First-principles data

DFT (r2SCAN) gives an added Ir atom in a-SiCN:H (H content 21 at.%) (q = +3, average of the lowest-energy sites of the cells) (remark: this method missed its lab check; the glass is a bond-switching model; the guest binds to a flaw of the glass in some cells) a NN distance around Ir of 1.60 Å.
r2SCAN ΔSCF predicts that a fluorine–aluminum defect pair (FO–AlTi) in antiferrodistortive SrTiO3 (charge 0, on the O site with 2 Ti at 1.96 Å and 4 Sr at 2.76 Å, atom: O with 1 Al at 1.91 Å, 1 Ti at 1.92 Å and 4 Sr at 2.72 to 2.82 Å, 1.9 Å from the defect) (remark: such values missed their lab check) has a ΔEB(O 1s) relative to the same site in the perfect lattice of 0.06 eV, an O 1s binding energy minus its site-averaged value in the defect-free lattice of 0.05 eV, an initial-state contribution to the O 1s core-level shift relative to the same site in the perfect crystal of -0.19 eV and a final-state contribution to the O 1s core-level shift relative to the same site in the perfect crystal of 0.25 eV.